Computed values

## zinc-blende SiGe, niobium on the silicon site, an ordered alloy, charge -1, spin 1, about Td symmetry, nucleus: Si with 4 Ge at 2.39 to 2.40 Å, 7.87 Å from the atom with the most spin, mean of 12 alike
hybrid DFT (HSE06) results
remark: the isotropic part lacks core polarization
weakest principal silicon-29 hyperfine coupling: -0.47 MHz
²⁹Si principal hyperfine coupling constant (intermediate in magnitude): -0.63 MHz
²⁹Si HF tensor principal value A<sub>ii</sub> (largest in magnitude): -0.68 MHz